Calculated properties

Calculations on SiCl2(OH)2 → SiCl2(OH) + OH (gas phase) with CCSD(T)//ωB97X-D3(BJ) (remark: not checked against measurements) yield a dissociation energy at 0 K of 5.71 eV.

With RPBE//rev-vdW-DF2, we obtain for the reaction Ru(EtCp)(dmpd)* → Ru(CH3C(CH)CHC(CH2)CH3)(EtCp)* + H* on Ru(0001) precovered with 7.5 O per nm² (1.59 nm² cell, dmpd: 2,4-dimethylpentadienyl) (remark: the reactant is unbound in this method, so this means little) an intrinsic activation energy of the surface step, from the adsorbed reactant of 1.53 eV.

With HSE06, we obtain for the silicon–nitrogen complex (Si(Ga)–N(O)) in ZnGaInO4 [P2/m] (Ga and Zn ordered in rows, charge +1, spin 1/2, on the O site with 2 Ga and 2 Zn at a mean 2.03 Å, about C1 symmetry, nucleus: In with 6 O at 2.13 to 2.28 Å, 3.26 Å from the atom with the most spin) (remark: the isotropic part lacks core polarization) an A_iso(¹¹⁵In) of -13.6 MHz and a ¹¹⁵In dipolar hyperfine coupling T (A∥ = A_iso + 2T) of -0.30 MHz.

With r2SCAN with HSE06 band edges, we obtain for arsenic substituting for oxygen in cuprite Cu2O (atoms exchanged with reservoirs of the pure elements) (remark: not converged with the cell's size; not checked against measurements) a defect formation energy with E_F halfway between the VBM and CBM of 3.13 eV and an equilibrium charge state for a mid-gap Fermi level of 0.00 e.